| Crystal | Method | Remark | ΔE of dissociation at 0 K [eV] |
|---|---|---|---|
| gas-phase reaction NbF$_{2}$Cl$_{2}$⁻ → NbF$_{2}$Cl + Cl⁻ | ωB97M-V//ωB97X-D3(BJ) | not checked against measurements; a ground state's spin is unsure | 2.46 |
| gas-phase dissociation Ta(NEt)H3⁻ → Ta(NEt)H2⁻ + H | ωB97M-V//ωB97X-D3(BJ) | not checked against measurements; a ground state's spin is unsure | 3.36 |
| gas-phase dissociation IrMe(CO)3⁻ → Ir(CO)3⁻ + CH3 | ωB97M-V//ωB97X-D3(BJ) | not checked against measurements | 1.61 |
| the gas-phase dissociation SeO3⁻ → SeO2⁻ + O | ωB97M-V//ωB97X-D3(BJ) | not checked against measurements | 3.35 |